First-principles data

[r2SCAN+rVV10] Fr₂LiEuAt₆ in Fm3̄m, Mössbauer hyperfine parameters of 151Eu: isomer shift against EuF3 (Eu) = -5.7 mm/s, quadrupole coupling (Eu) = 0.11 mm/s
[r2SCAN+rVV10] C15H13Cl3EuN3O in P-1, 151Eu Mössbauer spectrum: isomer shift against EuF3 (Eu) = 0.5 mm/s
[r2SCAN+rVV10] CaEu₂I₆ in P3̄1m, Mössbauer hyperfine parameters of 151Eu: isomer shift against EuF3 (Eu) = -13.4 mm/s, quadrupole coupling (Eu) = -0.27 mm/s, field gradient Vzz (Eu) = -0.21 ×10²¹ V/m², field gradient's asymmetry (Eu) = 0.00
[r²SCAN] Eu₂MnH₆ in Fm3̄m, Mössbauer hyperfine parameters of 151Eu: isomer shift against EuF3 (Eu) = -9.1 mm/s, quadrupole coupling (Eu) = 5.18 mm/s, field gradient Vzz (Eu) = 4.12 ×10²¹ V/m², field gradient's asymmetry (Eu) = 0.00